Computed values

Compound	Space group	System	Method	50% quantile of the κL-weighted phonon frequency distribution [1/cm]	90% quantile of the κL-weighted phonon frequency distribution [1/cm]
tetragonal AgGa5Se4S4	#111	T/K = 300	r2SCAN	35	97